DFT results

## Mg₂Ag₂In (100) (P4/mbm, tetragonal), 3.8 Å thick film
HSE06 results
work function Φ: 3.84 eV

## Ir₂CoAl₄ (0001) (R3̄m, rhombohedral), 13.3 Å thick film
optB86b-vdW results
work function Φ: 4.56 eV

## LuCu₂Si₂ (100) (I4/mmm, tetragonal), 5.8 Å thick film
HSEsol+SOC results
work function Φ: 4.39 eV

## L21 MnPd₂Sn (110), 4.5 Å thick film
PBEsol results
work function Φ: 4.40 eV

## Ba₆Sr₈Ca (0001) (R3̄, rhombohedral), 8.5 Å thick film
r²SCAN results
work function Φ: 2.65 eV

## MgTiTa (P4/nmm), (110) surface, 6.9 Å film
HSEsol results
work function Φ: 4.10 eV

## FeCoAl₂ (110) (Fm3̄m, cubic), 4.0 Å thick film
HSE06 results
remark: doubtful
work function Φ: 4.57 eV

## Ti₃Sb (101) (I4/mcm, tetragonal), 11.6 Å thick film
r²SCAN+SOC results
work function Φ: 3.65 eV